When tetragonal Ta$_5$W$_3$ in P4/mmm, No. 123 is calculated with r2SCAN, the spectral reflectance R(λ) at 450 nm is 50 %, the spectral reflectance R(λ) at 550 nm is 52 %, the spectral reflectance R(λ) at 633 nm is 52 % and the spectral reflectance R(λ) at 650 nm is 52 %.
When C4H8AgNO3S2 in P21/c is calculated with r2SCAN+rVV10, the electron mass in a direction 3° away from the perpendicular to the b–c plane is 2.3 m_e, the conduction-band effective mass at 3° from the c axis is 3.2 m_e and the electron effective mass along b is 4.5 m_e.
When monoclinic Y$_6$ZnS$_5$ in C2/m, No. 12 is calculated with r2SCAN, the Y–Zn nearest-neighbor distance is 2.78 Å and the Y–S nearest-neighbor distance is 2.79 Å.
When VRuP2 in Pmc21 is calculated with r2SCAN, the volume per atom is 13.4 Å³/atom.